Computed values

According to harmonic transition-state theory on optB88-vdW//rev-vdW-DF2, the decomposition of surface-bound CHCO to surface-bound CHC and oxygen adatom on Rh(211) (remark: the same calculation in rev-vdW-DF2 missed its lab check on barriers) has a log₁₀ of the forward rate constant kf (s⁻¹) at 200 °C of -2.0, a log₁₀ of the forward rate constant kf (s⁻¹) at 300 °C of 0.7, a log₁₀ of the forward rate constant kf (s⁻¹) at 400 °C of 2.5 and a log10 of the backward rate constant in site⁻¹ s⁻¹ at 300 °C and unit coverages of -2.5.
At the harmonic transition-state theory on rev-vdW-DF2 level, the reaction CH2C* → CHC* + H* on Si-terminated tetragonal MoSi2(112) (remark: this method missed its lab check on barriers; the surface itself rearranges) shows a log₁₀ of the forward rate constant kf (s⁻¹) at 200 °C of -1.2, a log₁₀ of the forward rate constant kf (s⁻¹) at 300 °C of 1.3 and a log₁₀ of the forward rate constant kf (s⁻¹) at 400 °C of 3.1.
According to harmonic transition-state theory on RPBE//rev-vdW-DF2, the reaction of adsorbed HCl with adsorbed O to give adsorbed OH and adsorbed Cl on the Al-terminated (100) surface of RuAl has a log10 of the forward reaction rate per site in s⁻¹ at unit coverages and 200 °C of 11.6, a log10 of the forward reaction rate per site in s⁻¹ at unit coverages and 300 °C of 11.9, a log10 of the forward reaction rate per site in s⁻¹ at unit coverages and 400 °C of 12.1 and a log10 of the backward rate constant in site⁻¹ s⁻¹ at 300 °C and unit coverages of -2.9.
According to harmonic transition-state theory on r2SCAN+rVV10//rev-vdW-DF2, the surface reaction CH₂CHCH(CH₂)O(ads) + O(ads) → CH₂CH(O)CHCH(ads) + OH(ads) on Ir(111) (remark: the same calculation in rev-vdW-DF2 missed its lab check on barriers) has a log10 of the forward reaction rate per site in s⁻¹ at unit coverages and 200 °C of -1.1, a log10 of the forward reaction rate per site in s⁻¹ at unit coverages and 300 °C of 1.4, a log10 of the forward reaction rate per site in s⁻¹ at unit coverages and 400 °C of 3.2 and a log10 of the backward rate constant in site⁻¹ s⁻¹ at 300 °C and unit coverages of 2.8.
According to harmonic transition-state theory on rev-vdW-DF2, the decomposition of surface-bound CH₃C(C)N to surface-bound CH₃CC and nitrogen adatom on Mo(321) (remark: this method missed its lab check on barriers) has a log₁₀ of the forward rate constant kf (s⁻¹) at 200 °C of 4.7, a log₁₀ of the forward rate constant kf (s⁻¹) at 300 °C of 6.1, a log₁₀ of the forward rate constant kf (s⁻¹) at 400 °C of 7.1 and a log10 of the backward rate constant in site⁻¹ s⁻¹ at 300 °C and unit coverages of -1.7.
According to harmonic transition-state theory on optB88-vdW//rev-vdW-DF2, formation of cyclo[CH₂CH₂CH₂CH₂CH₂CH]* and H* from cyclo[CH₂CH₂CH₂CH₂CH₂CH₂]* on the Co(0001) facet (remark: the same calculation in rev-vdW-DF2 missed its lab check on barriers) has a log₁₀ of the forward rate constant kf (s⁻¹) at 200 °C of 3.6, a log₁₀ of the forward rate constant kf (s⁻¹) at 300 °C of 5.1, a log₁₀ of the forward rate constant kf (s⁻¹) at 400 °C of 6.2, a log10 of the backward rate constant in site⁻¹ s⁻¹ at 300 °C and unit coverages of 8.5 and a log10 of the reaction probability per gas-surface collision at 300 °C of -4.1.
According to harmonic transition-state theory on rev-vdW-DF2, CCO* → C2* + O* on Ru(0001) precovered with 13.8 O/nm² (surface cell area 1.02 nm²) (remark: this method missed its lab check on clean surfaces' barriers) has a log₁₀ of the forward rate constant kf (s⁻¹) at 200 °C of -34.3, a log₁₀ of the forward rate constant kf (s⁻¹) at 300 °C of -26.2, a log₁₀ of the forward rate constant kf (s⁻¹) at 400 °C of -20.5 and a log10 of the backward rate constant in site⁻¹ s⁻¹ at 300 °C and unit coverages of 6.5.
According to harmonic transition-state theory on r2SCAN+rVV10//rev-vdW-DF2, IrF₆* → IrF₅* + F* on Al/Ir-terminated IrAl(110) (remark: the same calculation in rev-vdW-DF2 missed its lab check on barriers; the surface itself rearranges; it probably has a faster way to split) has a log₁₀ of the forward rate constant kf (s⁻¹) at 200 °C of 12.3, a log₁₀ of the forward rate constant kf (s⁻¹) at 300 °C of 12.4, a log₁₀ of the forward rate constant kf (s⁻¹) at 400 °C of 12.5, a log10 of the backward rate constant in site⁻¹ s⁻¹ at 300 °C and unit coverages of -4.7 and a log10 of the reaction probability per gas-surface collision at 300 °C of 0.0.
At the harmonic transition-state theory on RPBE//rev-vdW-DF2 level, the reaction TiCpCl2* → TiCl2* + (Cp)* on Al-terminated Al3Ti(110) (remark: DFT didn't follow the whole path; an earlier saddle may be higher) shows a log₁₀ of the forward rate constant kf (s⁻¹) at 200 °C of 0.8, a log₁₀ of the forward rate constant kf (s⁻¹) at 300 °C of 3.1, a log₁₀ of the forward rate constant kf (s⁻¹) at 400 °C of 4.7 and a log10 of the backward rate constant in site⁻¹ s⁻¹ at 300 °C and unit coverages of 7.4.
According to harmonic transition-state theory on rev-vdW-DF2, the elementary step SiClCH₃* + * → CH₃* + SiCl* on Si-terminated CoSi₂(111) (remark: this method missed its lab check on barriers) has a log₁₀ of the forward rate constant kf (s⁻¹) at 200 °C of -1.4, a log₁₀ of the forward rate constant kf (s⁻¹) at 300 °C of 1.0, a log₁₀ of the forward rate constant kf (s⁻¹) at 400 °C of 2.8 and a log10 of the backward rate constant in site⁻¹ s⁻¹ at 300 °C and unit coverages of 2.5.
At the harmonic transition-state theory on rev-vdW-DF2 level, the reaction Al(C2H5)3* → Al(C2H5)2* + C2H5* on Al/Ni-terminated NiAl(110) precovered with 2.1 CH2CHCH2 per nm² (surface cell area 0.94 nm²) (remark: this method missed its lab check on clean surfaces' barriers; only an estimate, as no saddle converged; may be too fast, as any rise to the separated fragments isn't counted) shows a log₁₀ of the forward rate constant kf (s⁻¹) at 200 °C of 8.4, a log₁₀ of the forward rate constant kf (s⁻¹) at 300 °C of 8.9, a log₁₀ of the forward rate constant kf (s⁻¹) at 400 °C of 9.3 and a log10 of the reactive sticking probability at 300 °C, assuming no blocking by the layer of -0.5.
At the harmonic transition-state theory on rev-vdW-DF2 level, the decomposition of surface-bound CH₂CC to surface-bound CHCC and hydrogen adatom on W(110) (remark: this method missed its lab check on barriers) shows a log₁₀ of the forward rate constant kf (s⁻¹) at 200 °C of 6.0, a log₁₀ of the forward rate constant kf (s⁻¹) at 300 °C of 7.3, a log₁₀ of the forward rate constant kf (s⁻¹) at 400 °C of 8.1 and a log10 of the backward rate constant in site⁻¹ s⁻¹ at 300 °C and unit coverages of 3.8.